La2Mo2Si2C (space group C2/m, #12)
functional: r²SCAN
absorptive part of the interband relative permittivity at 3 eV: 15
absorptive part of the interband relative permittivity at 5 eV: 9.6

Ba2Au2AsP (space group P-6m2, #187)
functional: r2SCAN+rVV10
absorptive part of the interband relative permittivity at 0.5 eV: 10
absorptive part of the interband relative permittivity at 0.75 eV: 13
absorptive part of the interband relative permittivity at 1 eV: 8.1
absorptive part of the interband relative permittivity at 1.25 eV: 6.5
absorptive part of the interband relative permittivity at 1.5 eV: 7.8
absorptive part of the interband relative permittivity at 2 eV: 11

La2Au4InSn3 (space group P-4m2, #115)
functional: r²SCAN
absorptive part of the interband relative permittivity at 3 eV: 13
absorptive part of the interband relative permittivity at 5 eV: 6.8

BaAuF (space group Cmcm)
functional: r2SCAN+rVV10
absorptive part of the interband relative permittivity at 3 eV: 8.9
absorptive part of the interband relative permittivity at 5 eV: 4.2

AcPd4H6 (space group P1)
functional: r²SCAN
absorptive part of the interband relative permittivity at 3 eV: 7.5
absorptive part of the interband relative permittivity at 5 eV: 6.0

Sc2Rh3Si5 (space group C2/c, #15)
functional: r²SCAN
absorptive part of the interband relative permittivity at 3 eV: 15
absorptive part of the interband relative permittivity at 5 eV: 10

La3Cu9Zn2 (space group Immm, #71)
functional: r²SCAN
absorptive part of the interband relative permittivity at 3 eV: 10
absorptive part of the interband relative permittivity at 5 eV: 6.5

Ti3IrGa2 (space group P4/mmm, #123)
functional: r²SCAN
absorptive part of the interband relative permittivity at 0.5 eV: 61
absorptive part of the interband relative permittivity at 0.75 eV: 48
absorptive part of the interband relative permittivity at 1 eV: 39
absorptive part of the interband relative permittivity at 1.25 eV: 33
absorptive part of the interband relative permittivity at 1.5 eV: 28
absorptive part of the interband relative permittivity at 2 eV: 23

Bi2Sn5S8 (space group P-3m1, #164)
functional: r2SCAN+rVV10
absorptive part of the interband relative permittivity at 3 eV: 24
absorptive part of the interband relative permittivity at 5 eV: 6.8

YScPd2Al4 (space group Amm2, #38)
functional: r²SCAN
absorptive part of the interband relative permittivity at 0.5 eV: 42
absorptive part of the interband relative permittivity at 0.75 eV: 29
absorptive part of the interband relative permittivity at 1 eV: 27
absorptive part of the interband relative permittivity at 1.25 eV: 30
absorptive part of the interband relative permittivity at 1.5 eV: 26
absorptive part of the interband relative permittivity at 2 eV: 18

SrIr2Al10 (space group Cmcm)
functional: r²SCAN
absorptive part of the interband relative permittivity at 0.5 eV: 42
absorptive part of the interband relative permittivity at 0.75 eV: 35
absorptive part of the interband relative permittivity at 1 eV: 35
absorptive part of the interband relative permittivity at 1.25 eV: 33
absorptive part of the interband relative permittivity at 1.5 eV: 33
absorptive part of the interband relative permittivity at 2 eV: 36

Sr2Cu2Zn15 (space group R-3m)
functional: r²SCAN
absorptive part of the interband relative permittivity at 0.5 eV: 124
absorptive part of the interband relative permittivity at 0.75 eV: 73
absorptive part of the interband relative permittivity at 1 eV: 49
absorptive part of the interband relative permittivity at 1.25 eV: 34
absorptive part of the interband relative permittivity at 1.5 eV: 27
absorptive part of the interband relative permittivity at 2 eV: 20

Ca2GaAl3 (space group R-3m, #166)
functional: r²SCAN
absorptive part of the interband relative permittivity at 0.5 eV: 67
absorptive part of the interband relative permittivity at 0.75 eV: 46
absorptive part of the interband relative permittivity at 1 eV: 28
absorptive part of the interband relative permittivity at 1.25 eV: 21
absorptive part of the interband relative permittivity at 1.5 eV: 18
absorptive part of the interband relative permittivity at 2 eV: 13

LuOs3B2 (space group P6/mmm, #191)
functional: r²SCAN
absorptive part of the interband relative permittivity at 0.5 eV: 84
absorptive part of the interband relative permittivity at 0.75 eV: 43
absorptive part of the interband relative permittivity at 1 eV: 42
absorptive part of the interband relative permittivity at 1.25 eV: 36
absorptive part of the interband relative permittivity at 1.5 eV: 32
absorptive part of the interband relative permittivity at 2 eV: 9.7

Sr2MnCrO6 (space group P4/mmm, #123)
functional: r2SCAN+U
absorptive part of the interband relative permittivity at 0.5 eV: 0.35
absorptive part of the interband relative permittivity at 0.75 eV: 3.5
absorptive part of the interband relative permittivity at 1 eV: 3.2
absorptive part of the interband relative permittivity at 1.25 eV: 1.8
absorptive part of the interband relative permittivity at 1.5 eV: 1.9
absorptive part of the interband relative permittivity at 2 eV: 2.8

Y2Pt3GaSi4 (space group P-4m2)
functional: r²SCAN
absorptive part of the interband relative permittivity at 3 eV: 15
absorptive part of the interband relative permittivity at 5 eV: 8.3

BaNi2In (space group R-3m, #166)
functional: r²SCAN
absorptive part of the interband relative permittivity at 3 eV: 7.0
absorptive part of the interband relative permittivity at 5 eV: 3.8

Ti4Ru7Sb6 (space group Im-3m, #229)
functional: r²SCAN
absorptive part of the interband relative permittivity at 3 eV: 19
absorptive part of the interband relative permittivity at 5 eV: 8.1

Sr3Al2TiO9 (space group P-3m1, #164)
functional: r²SCAN
absorptive part of the interband relative permittivity at 3 eV: 0.24
absorptive part of the interband relative permittivity at 5 eV: 2.7

Zr2FeIr (space group P4/mmm, #123)
functional: r²SCAN
absorptive part of the interband relative permittivity at 3 eV: 17
absorptive part of the interband relative permittivity at 5 eV: 15

Zr5ZnSb3 (space group P6_3/mcm, #193)
functional: r²SCAN
absorptive part of the interband relative permittivity at 3 eV: 13
absorptive part of the interband relative permittivity at 5 eV: 12

PdBiSb (space group P21/m)
functional: r2SCAN+rVV10
absorptive part of the interband relative permittivity at 3 eV: 12
absorptive part of the interband relative permittivity at 5 eV: 7.1

MgAu5Zn (space group P4/mmm, #123)
functional: r²SCAN
absorptive part of the interband relative permittivity at 3 eV: 6.8
absorptive part of the interband relative permittivity at 5 eV: 4.5

Pd6GeAs2 (space group P-62m, #189)
functional: r²SCAN
absorptive part of the interband relative permittivity at 3 eV: 13
absorptive part of the interband relative permittivity at 5 eV: 6.9